We ran r²SCAN+rVV10 on the band of the antisymmetric Hf-Cl stretch of Cl bonded to Hf (mixed with the torsion of OH bonded to Si; one mode per cell) at the reacting site before the step O-HfCl3* + N2H4 → O-HfCl2(NHNH2)* + HCl (earlier: HfCl4 binds at O-H and loses Cl as HCl) on hydroxylated (101) face of α-cristobalite SiO2 with 4.9 OH nm⁻² present as single silanols (simulation cell of 1.6 nm²) (remark: such values missed their lab check in r2SCAN+rVV10; less sure, as it couples to atoms that were held) and found that its harmonic vibrational wavenumber ν̃ is 349 cm⁻¹.
We ran rev-vdW-DF2 on the band of the scissor of NH2 bonded to Si (3 modes per cell) at the reacting site before the step N-H* + SiMe3(NMe2) → N-SiMe3* + HNMe2 on dimerized Si(100)-(2×1) slab with one Si–NH2 and one Si–H bond per dimer (all Si–NH2 on the same side of the row) (simulation cell of 1.2 nm²) and found that its intensity-weighted band centre (harmonic) is 1525 cm⁻¹.
We ran DFT-PBEsol on the band of the symmetric N-H stretch of weakly hydrogen-bonded NH2 bonded to Si (one mode per cell) at the reacting site after the step N-H* + SiMe3Cl → N-SiMe2Cl* + CH4 on β-Si3N4(0001) (NH2: 6.0 nm⁻², NH: 6.0 nm⁻²) (simulation cell of 1.5 nm²) (remark: such values missed their lab check in r2SCAN+rVV10; the product may have lower forms) and found that its harmonic vibrational wavenumber ν̃ is 3356 cm⁻¹.
We ran DFT-PBEsol on the band of the bend of OH bonded to two Hf (the higher in wavenumber of 2 such; one mode per cell) at the reacting site before the step O-H* + SiMe2(NMe2)2 → O-SiMe2(NMe2)* + HNMe2 on HfO2(-111) (monoclinic, hydroxylated, terminal OH 2.3/nm², bridging OH 2.3/nm²) (simulation cell of 1.3 nm²) (remark: such values missed their lab check in r2SCAN+rVV10) and found that its harmonic vibrational wavenumber ν̃ is 1147 cm⁻¹.